Simulation summary

AsSb3Se6 [P2_1/m, no. 11], nanosheet, 1L
functional: HISS
conduction-band effective mass: 0.51 m0

Ba2S3Sr [Immm, no. 71]
functional: r²SCAN
remark: doubtful
conduction-band effective mass: 0.44 m0

Ag4I8K2LiNa [P222, no. 16]
functional: HLE16
conduction-band effective mass: 0.70 m0

Be2MgTe3 [Cc, no. 9]
functional: r²SCAN
conduction-band effective mass: 0.36 m0

F8NiY2 [C2/m, no. 12]
functional: r²SCAN
remark: doubtful
conduction-band effective mass: 7.44 m0

B4AsP3 [P-43m]
functional: WC
conduction-band effective mass: 0.38 m0

KBiSe2 [R3m]
functional: r²SCAN
conduction-band effective mass: 0.20 m0

AsBr6Fr2Na [Fm-3m, no. 225]
functional: r²SCAN
conduction-band effective mass: 0.43 m0

BPSe4 [I-4, no. 82]
functional: r²SCAN
conduction-band effective mass: 1.09 m0

I6Li2Te [R-3, no. 148], nanosheet, 1L
functional: HSE06+D3
remark: doubtful
conduction-band effective mass: 0.66 m0

Ga2InSe2Te [Cm, no. 8]
functional: r²SCAN+D3(BJ)
conduction-band effective mass: 0.14 m0

Br2H2O2PbSr [Cm, no. 8]
functional: r²SCAN
conduction-band effective mass: 0.58 m0